Calculated properties

Compound, Symmetry, Functional, Average distance from Cd to its 4 nearest neighbors [Å], Average distance from Mg to its 4 nearest neighbors [Å]
monoclinic Mg5CdSSe2Te3, No. 8, PBE, 2.686, 2.706